Computed values

Calculations on the (310) surface of vanadium telluride V₃Te [Pm3̄n, no. 223] with r²SCAN yield a workfunction of 3.76 eV.
Calculations on the (102̄) surface of silver ruthenium telluride AgRuTe₄ [P2/m, no. 10] with r²SCAN yield a workfunction of 5.26 eV.
With r²SCAN, we obtain for the (101̄3) surface of lanthanum palladium arsenide LaPdAs [P6₃/mmc, no. 194] a workfunction of 2.50 eV.
With r²SCAN, we obtain for the (131) surface of titanium vanadium carbide TiV₅C₆ [C2/m, no. 12] a workfunction of 4.11 eV.
Calculations on the (0001) surface of Sr-La-Al compound SrLaAl [P6₃/mmc, no. 194] with r²SCAN yield a workfunction of 2.31 eV.
With r²SCAN, we obtain for the (131) Ti₃ON surface [C2/m, no. 12] a workfunction of 3.01 eV.
With r²SCAN, we obtain for the (101̄2) surface of Y-Pd-Al compound YPd₂Al [P6₃/mmc, no. 194] a workfunction of 3.70 eV.
With r²SCAN, we obtain for the (211) surface of titanium tin carbide Ti₃SnC₄ [Pm3̄m, no. 221] a workfunction of 3.61 eV.
With r²SCAN, we obtain for the (101̄3) surface of scandium hafnium nitride Sc₂Hf₃N₄ [P3̄m1, no. 164] a workfunction of 2.90 eV.
With r²SCAN, we obtain for the (112) surface of Sr-Au-Cd compound SrAu₄Cd₂ [I4/mmm, no. 139] a workfunction of 3.77 eV.
With r²SCAN, we obtain for the (001) surface of zirconium cadmium oxide Zr₄Cd₂O [C2/m, no. 12] a workfunction of 3.90 eV.
With r²SCAN, we obtain for the (210) surface of Nb3Te [Pm-3n] a workfunction of 3.94 eV.
With r²SCAN, we obtain for the (041) LaGeBi surface [Cmcm, no. 63] a workfunction of 4.24 eV.
Calculations on the (310) surface of Hf2ZrN [C2/c] with r²SCAN yield a workfunction of 3.89 eV.
With r²SCAN, we obtain for the (110) surface of titanium niobium oxide Ti₂NbO₆ [P4₂/mnm, no. 136] a workfunction of 4.70 eV.
As measured, TaN (phase not stated) has a work function of 4.3 eV (film, approximate, gate metal). Calculations on the (10-11) surface of TaN [P-62m] with r2SCAN+rVV10 yield a workfunction of 4.09 eV.
With r²SCAN, we obtain for the (100) surface of Hf6Pd7Al16 [Fm-3m] a workfunction of 4.40 eV.
With r²SCAN, we obtain for the (20-21) surface of NiAs-type NbS [P63/mmc] a workfunction of 3.89 eV.
As measured, Be (P63/mmc) has a work function of 4.98 eV (thermionic). Calculations on the (202̄1) Be surface [P6₃/mmc, no. 194] with r²SCAN yield a workfunction of 4.79 eV.
Calculations on the (112) surface of lanthanum scandium silicide LaSc₂Si₄ [Immm, no. 71] with r²SCAN yield a workfunction of 3.90 eV.
With r²SCAN, we obtain for the (100) surface of Fe-Al compound Fe₇Al [I4/mmm, no. 139] a workfunction of 4.77 eV.
With r²SCAN, we obtain for the (011̄1) surface of Cu-Cd-In compound Cu₂Cd₂In [P3̄m1, no. 164] a workfunction of 4.01 eV.
With r²SCAN, we obtain for the (110) surface of MnCo5Ga4 [P4/mmm] a workfunction of 4.85 eV.
Calculations on the (001) surface of scandium manganese germanide ScMnGe₂ [Pbam, no. 55] with r²SCAN yield a workfunction of 4.89 eV.
With r²SCAN, we obtain for the (221) surface of Ca-Sn compound CaSn₃ [Pm3̄m, no. 221] a workfunction of 3.68 eV.
With r²SCAN, we obtain for the (001) surface of Mo-Pd compound MoPd [Pmma, no. 51] a workfunction of 4.91 eV.
Calculations on the (102) Cu₂AgGeTe₄ surface [I4̄2m, no. 121] with r2SCAN+rVV10 yield a workfunction of 5.12 eV.
With r²SCAN, we obtain for the (121̄) surface of Li-Mg-Ag compound Li₂Mg₂Ag₅ [P1̄, no. 2] a workfunction of 3.64 eV.
With r²SCAN, we obtain for the (111) surface of Y-Pd-Au compound Y₃Pd₂Au₃ [P4/mmm, no. 123] a workfunction of 3.31 eV.
With r²SCAN, we obtain for the (10-10) surface of La3Pd2Cu3 [P-62m] a workfunction of 2.91 eV.
With r²SCAN, we obtain for the (40-1) surface of Pd4Cu3 [C2/m] a workfunction of 4.92 eV.
With r²SCAN, we obtain for the (101) MnP-type VAs surface [Pnma, no. 62] a workfunction of 4.87 eV.